Calculated properties

With hybrid DFT (HSE06), we obtain for geikielite (MgTiO3) (R-3) (+1% biaxial strain in the (11-20) plane) a calculated smallest direct gap of 5.260 eV. Experiment gives unstrained MgTiO3 (R-3) a band gap of 3.7 eV (298 K). With hybrid DFT (HSE06), we obtain for SiTeH2 (Cm, no. 8) a calculated band gap of 2.09 eV. Calculations on ordered PbSe0.5Te0.25S0.25 (Cm, no. 8) with optB86b-vdW (remark: doubtful: it includes the strain energy of another functional's geometry) yield an energy of formation of -0.54 eV per atom. With vdW-DF2, we obtain for YCuOTe (P4/nmm) an energy of formation of -1.97 eV per atom. Calculations on PbNbP2O8 (C2/m, no. 12) with WC (remark: doubtful: a missing or small moment may come from starting with too little spin, or none) yield a density of states within about 0.4 eV of the Fermi level of 0.453 states/eV per atom. With DFT (PBEsol), we obtain for Ba2BiTaO6 (C2/m) (+3% biaxial strain in the (100) plane, other dimensions held) (remark: without LO-TO splitting) a top optical phonon of 711 cm⁻¹. Calculations on LaCoSi2 (Cmcm, no. 63) with DFT (PBEsol) yield a density of states within about 0.2 eV of the Fermi level of 0.589 states/eV per atom, a spin polarisation near the Fermi level of 20.81 % and a largest spin moment on one atom of 0.416 μB. Calculations on RuPd3Al4 (Im-3m, no. 229) with LAK yield a calculated band gap of 0.00 eV. Calculations on Ba2SrLa3N3O3 (Cm, no. 8) with DFT-LDA (remark: doubtful: it includes the strain energy of another functional's geometry) yield an energy of formation of -2.16 eV per atom. With hybrid DFT (HSE06), we obtain for antifluorite lithium oxide ((110) biaxial strain, ε = -3%) a calculated smallest direct gap of 7.429 eV. With HSE06+BSE, we obtain for NaInS2 (R3m, no. 160) a binding energy of the lowest direct exciton of 0.298 eV and a refractive index at 589 nm with excitons of 2.623. With DFT (PBEsol), we obtain for Mg3SSe2 (P3m1) a static permittivity of 7.2.